{"compound": "Br adsorbed on clean Al(110), coverage 4.4 nm⁻²", "system": "0.90 nm² cell", "method": "r2SCAN+rVV10", "q_Al from Bader analysis before modification, averaged over surface Al that will bond to 1 added Br [e]": -0.07, "final-state mean Bader charge of surface aluminum bonded to 1 added Br [e]": 0.46, "mean interatomic distance, prior to modification, along the Al–Al back bonds that stay intact, for surface Al binding 1 added Br [Å]": 2.789, "dbb(Al–Al), mean over intact back bonds, after modification, surface Al bonded to 1 added Br [Å]": 2.805}
{"compound": "a rearranged form of bare β-Ga2O3(010), after adsorbing 5.1 HBr per nm²", "system": "1.37 nm² cell", "method": "r2SCAN+rVV10", "remark": "a rebuilt layer, which a real surface needn't reach", "q_Ga from Bader analysis before modification, averaged over surface Ga that will bond to 1 added Br [e]": 1.93, "final-state mean Bader charge of surface gallium bonded to 1 added Br [e]": 1.85, "initial mean bond distance to back-bonded O neighbours, intact bonds, for surface Ga that takes up 1 added Br [Å]": 1.978, "mean bond distance from surface Ga carrying 1 added Br to its back-bonded O neighbours, intact bonds, after modification [Å]": 1.918}
{"compound": "initially bare bixbyite In2O3(111), after replacing 5.1 O per nm² by 2 Cl each", "system": "1.78 nm² cell", "method": "r2SCAN+rVV10", "remark": "a rebuilt layer, which a real surface needn't reach", "q_In from Bader analysis before modification, averaged over surface In that will bond to 3 added Cl [e]": 1.91, "final-state mean Bader charge of surface indium bonded to 3 added Cl [e]": 1.88, "initial mean bond distance to back-bonded O neighbours, intact bonds, for surface In that takes up 3 added Cl [Å]": 2.184, "mean bond distance from surface In carrying 3 added Cl to its back-bonded O neighbours, intact bonds, after modification [Å]": 2.180}
{"compound": "β-Si3N4(0001) with 6.0 OH and 6.0 NH per nm², after F-for-OH exchange at 2.0 per nm²", "system": "1.50 nm² cell", "method": "r2SCAN+rVV10", "remark": "the starting surface has a lower form", "q_Si from Bader analysis before modification, averaged over surface Si that will bond to 1 added F [e]": 3.25, "final-state mean Bader charge of surface silicon bonded to 1 added F [e]": 3.26, "initial mean bond distance to back-bonded N neighbours, intact bonds, for surface Si that takes up 1 added F [Å]": 1.724, "mean bond distance from surface Si carrying 1 added F to its back-bonded N neighbours, intact bonds, after modification [Å]": 1.714}